Computed values

r2SCAN+rVV10 gives the interface between titanium nitride (001) and strontium hafnate (001) (remark: this method failed a lab check: a work of adhesion's change between two substrates) a work of separation (WoS) of 1.08 J/m^2, a work of adhesion (lesser of the work of separation and twice the metal surface energy) of 1.08 J/m^2 and a Young's contact angle of 113 deg.
r2SCAN+rVV10 predicts that strontium hafnate (010) on a tellurium (10-10) substrate has a work of interfacial separation of 0.47 J/m^2, a minimum distance across the interface d_min of 2.30 Å and an interfacial dipole energy of -0.38 eV.
r2SCAN+rVV10 gives the interface between ruthenium aluminide (110) and hafnium silicate (100) (remark: this method failed its lab check) a work of separation (WoS) of 1.00 J/m^2, a work of adhesion (lesser of the work of separation and twice the metal surface energy) of 1.00 J/m^2 and a Young's contact angle of 129 deg.
r2SCAN+rVV10 gives titanium disilicide (010) (Cmcm) on an arsenic telluride (201) substrate (remark: this method failed a lab check: work of separation) a work of interfacial separation of 1.55 J/m^2.